Computed values

## bare Ru(0001) vs. methylated a-SiO2 as a SiOCH model (2.8 nm⁻² Si-CH3, 1.4 nm⁻² OH), initial uptake of tricarbonyl(2,3-dimethylbutadiene)ruthenium after the inhibitor (dimethylamino)trimethylsilane (100 Pa; a layer with a one-molecule gap in each cell wherever it stays, which leaves SiOCH with none), at 10 Pa precursor
transition-state theory on optB88-vdW//r2SCAN+rVV10 (no better than guessing on published processes) results
remark: r2SCAN+rVV10 missed its lab check on sticking probabilities; first steps on ideal surfaces, not a film's selectivity; one patch of a glass that a learned potential made; the slab may have a lower form; this approach missed its lab check on selectivity; uptake on Ru(0001) may be too high; uptake on SiOCH may be too low
log10 uptake rate on Ru(0001) minus log10 uptake rate on SiOCH at 150 °C: 10.5